Simulation summary

1. HfSn3O8 in P422, tetragonal: r2SCAN meta-GGA mean atomic volume 11.1 Å3/atom
2. Cd2LaNi in Cmcm, orthorhombic, +0.75% [010] uniaxial strain: r2SCAN meta-GGA maximum first-shell Cd–neighbour separation r_max 3.396 angstrom, average lateral strain -0.216 %
3. CrGaB2O6 in R-3, rhombohedral, +2.25% [0001] uniaxial strain: PBEsol+SOC magnetic moment per atom 0.30 μB/atom
4. SrCu2SiS4 in I-42m, tetragonal: MACE-MPA-0 (machine-learned potential) (remark: doubtful: it relaxed to a cell whose proportions differ from the given one's by over 8%) Voigt–Reuss–Hill shear modulus 14.65 GPa, Young's modulus (Voigt–Reuss–Hill average) 40.29 GPa, ν_VRH 0.375, longitudinal sound speed in the polycrystalline material 4.424 km/s, transverse acoustic velocity v_T in polycrystalline form 1.979 km/s, elastic-constant Debye temperature T_D 242.5 K
5. Hf6CuGa2 in P-62m: mBEEF mean atomic volume 18.8 Å3/atom
6. Fe5Ni6Al in Immm, orthorhombic: DFT (PBEsol) formation energy from the elements -0.15 eV/atom
7. Re5Al in Cmmm, orthorhombic: SevenNet-l3i5 (machine-learned potential) (remark: without LO-TO splitting) top zone-centre optical mode 314 cm-1
8. CaFe2B2 in I4/mmm, at 2 GPa: MS0 mean atomic volume 13.0 Å3/atom